compound & symmetry & case & method & result \\
\hline
infinite-layer CaCuO$_2$ & - & vanadium-for-Cu substitution, substituted fraction x = 1/8 & r2SCAN meta-GGA & unit-cell parameter a 3.856 Å; cell length c 3.163 Å; average distance from the dopant site to its 4 nearest neighbors 1.841 Å; change in cell volume per atom 1.169 % \\
monoclinic Al$_4$As$_6$Ga$_3$P & Cm & - & r2SCAN meta-GGA & unit-cell parameter a 13.23 Å; unit cell dimension b 3.993 Å; cell length c 11.96 Å \\
hexagonal GaHf$_3$N$_2$ & P6$_3$/mmc & Si$_{Ga}$ defect, 25% Si substitution & r2SCAN meta-GGA & unit-cell parameter a 3.178 Å; cell length c 19.17 Å; average distance from the dopant site to its 12 nearest neighbors 2.966 Å; change in cell volume per atom -0.770 % \\
Co2ZrGe2 & Fmmm & - & r2SCAN meta-GGA & unit-cell parameter a 5.364 Å; unit cell dimension b 5.365 Å; cell length c 9.985 Å; mass per unit volume 8.191 g/cm³; average nearest-neighbor distance ⟨d$_{NN}$⟩ 2.418 Å; Zr–neighbour distance averaged over the 16 closest atoms 3.041 Å \\